r2SCAN meta-GGA predicts that niobium vanadium oxide (NbV3O10) (I4/mmm) has an electronic permittivity of 6.92.
r2SCAN+U gives titanium tungsten oxide (TiWO5) (I-4) an electronic permittivity of 5.63, a lowest optical vibration of -122 cm⁻¹, a highest vibration at Γ, with the longitudinal shift of 1017 cm⁻¹, a largest principal refractive index of 2.39 and a largest principal Born charge of W of 11.82 e.
r2SCANh predicts that AlN (Fm-3m) has an electronic permittivity of 4.65, a lowest optical vibration at Γ of 474 cm⁻¹ and a highest vibration at Γ, with the longitudinal shift of 920 cm⁻¹. Measurements on AlN (P63mc) find an electronic permittivity of 4.6.
r2SCAN meta-GGA gives PbGeTe2 (R3m) an electronic permittivity of 31.27.
r2SCANh gives yttrium gold oxide (YAuO2) (R-3m) an electronic permittivity of 4.86, a lowest optical vibration at Γ of 98 cm⁻¹ and a highest vibration at Γ, with the longitudinal shift of 686 cm⁻¹.
r2SCAN meta-GGA predicts that SrBe2Si2O7 (Pmn21) has an electronic permittivity of 2.81, a lowest optical vibration at Γ of 75 cm⁻¹, a highest vibration at Γ, with the longitudinal shift of 1106 cm⁻¹ and a mean frequency of the polar vibrations of 113 cm⁻¹.
r2SCAN meta-GGA gives monoclinic WO3 (P21/c) an electronic permittivity of 5.32, a lowest optical vibration at Γ of 36 cm⁻¹, a highest vibration at Γ, with the longitudinal shift of 1075 cm⁻¹, a static birefringence of 11.74 and a lowest polar vibration of 66 cm⁻¹. Experimentally, WO3 (P21/c) has an electronic permittivity of 5 (300 K).
HSEsol gives Zn2Mg5LiRbTe8 (Cm) an electronic permittivity of 4.16, a lowest optical vibration at Γ of 36 cm⁻¹ and a highest vibration at Γ, with the longitudinal shift of 370 cm⁻¹.
HSE06 hybrid DFT gives ScCu2KB2S6 (P-3) an electronic permittivity of 4.59, a lowest optical vibration at Γ of 53 cm⁻¹ and a highest vibration at Γ, with the longitudinal shift of 886 cm⁻¹.
r2SCANh predicts that Ta4TlLi4Cs7O16 (P1) has an electronic permittivity of 2.88, a lowest optical vibration at Γ of 19 cm⁻¹ and a highest vibration at Γ, with the longitudinal shift of 889 cm⁻¹.
r2SCAN meta-GGA predicts that titanium tin oxide (TiSnO4) (Cmm2) has an electronic permittivity of 5.06, a lowest optical vibration at Γ of 133 cm⁻¹ and a highest vibration at Γ, with the longitudinal shift of 804 cm⁻¹.
r2SCAN meta-GGA gives Zn16Zr15TiN32 (P3m1) an electronic permittivity of 8.08, a lowest optical vibration at Γ of 81 cm⁻¹, a highest vibration at Γ, with the longitudinal shift of 735 cm⁻¹ and a mean frequency of the polar vibrations of 189 cm⁻¹.
r2SCAN meta-GGA gives chalcopyrite CdSiAs2 an electronic permittivity of 11.38, a lowest optical vibration at Γ of 51 cm⁻¹, a highest vibration at Γ, with the longitudinal shift of 400 cm⁻¹ and a largest principal static permittivity of 14.1. Experimentally, it has an electronic permittivity of 11.6 (in the basal plane).
r2SCAN meta-GGA predicts that HfP2O6 (P21) has an electronic permittivity of 3.00, a lowest optical vibration at Γ of 53 cm⁻¹ and a highest vibration at Γ, with the longitudinal shift of 1241 cm⁻¹.
r2SCAN meta-GGA gives TiGeO4 (P2/c) an electronic permittivity of 5.50, a lowest optical vibration at Γ of 166 cm⁻¹, a highest vibration at Γ, with the longitudinal shift of 816 cm⁻¹, a lowest polar vibration of 228 cm⁻¹ and a static birefringence of 1.31.
r2SCAN meta-GGA gives magnesium zinc oxide (Mg3ZnO4) (Pm-3m) an electronic permittivity of 3.43, a lowest optical vibration at Γ of 189 cm⁻¹ and a highest vibration at Γ, with the longitudinal shift of 675 cm⁻¹.
r2SCAN meta-GGA gives yttrium bismuth oxide (Y2Bi2O7) (P21) an electronic permittivity of 5.10, a lowest optical vibration at Γ of 46 cm⁻¹, a highest vibration at Γ, with the longitudinal shift of 686 cm⁻¹ and a mean frequency of the polar vibrations of 113 cm⁻¹.
PBE0 gives CsSbO3 (C2/m) an electronic permittivity of 3.24, a lowest optical vibration at Γ of 39 cm⁻¹ and a highest vibration at Γ, with the longitudinal shift of 841 cm⁻¹.
HSE06, on the structure from r2SCAN+U gives FeB2O4 (I-4) an electronic permittivity of 3.34.
HSEsol predicts that calcium lanthanum selenide (CaLa2Se4) (I-42d) has an electronic permittivity of 7.61, a lowest optical vibration at Γ of 83 cm⁻¹ and a highest vibration at Γ, with the longitudinal shift of 231 cm⁻¹.
PBEsol+U, on the structure from r2SCAN+U predicts that Sr2MnO4 (I4/mmm) has an electronic permittivity of 6.31.
r2SCAN meta-GGA predicts that NaSbSe2 (Fd-3m) has an electronic permittivity of 10.61, a lowest optical vibration at Γ of -23 cm⁻¹ and a highest vibration at Γ, with the longitudinal shift of 200 cm⁻¹.
HSE06 hybrid DFT predicts that ZnTaNbO6 (P21212) has an electronic permittivity of 4.49, a lowest optical vibration at Γ of 58 cm⁻¹ and a highest vibration at Γ, with the longitudinal shift of 917 cm⁻¹.
r2SCAN meta-GGA predicts that ZnSiO3 (P21) has an electronic permittivity of 2.69, a lowest optical vibration at Γ of 76 cm⁻¹ and a highest vibration at Γ, with the longitudinal shift of 1178 cm⁻¹.